GGA-PBEsol run on antifluorite potassium oxide, (110) surface plane, 4.5 Å thick layer finished: electron affinity = 1.27 eV
r²SCAN run on orthorhombic W₂MoSi₆ (Fmmm, no. 69), (010) surface plane, 3.9 Å thick layer finished: work function = 4.55 eV